Simulation summary

According to HSE06 ΔSCF on r2SCAN+rVV10 geometries, a Si atom (in Cl2Si; bonded to 2 Cl, and to 3 N of the surface) of the adsorbed product of the step SiCl3* → SiCl2* + Cl* (earlier: Si2Cl6 dissociates at its bond to SiCl3; SiCl3 = trichlorosilyl) on adsorbate-free β-Si₃N₄(0001) (coverage 0.67 per nm²) (remark: not checked against measurements; the surface is metastable, as it has a lower form; the product may have lower forms) has a core-level Si 2p3/2 binding-energy shift (relative to Si bonded to 3 Cl and Si in gaseous Si2Cl6) of -0.11 eV.